{"compound": "α-cristobalite SiO2(101) with 4.9 single silanols per nm²", "system": "band of the O-H stretch of hydrogen-bonded OH bonded to Si (the higher in wavenumber of 2 such; one mode per cell) at the reacting site after the step O-Ru(EtCp)* + N2H4 → O-Ru(NHNH2)* + EtCpH (earlier: Ru(EtCp)(dmpd) binds at O-H and loses dmpd as Hdmpd; dmpd = 2,4-dimethylpentadienyl), 1.6 nm² cell", "method": "r2SCAN+rVV10", "remark": "such values missed their lab check in r2SCAN+rVV10; the product may have lower forms", "harmonic wavenumber [cm-1]": 3518, "harmonic wavenumber with D in place of H [cm-1]": 2564}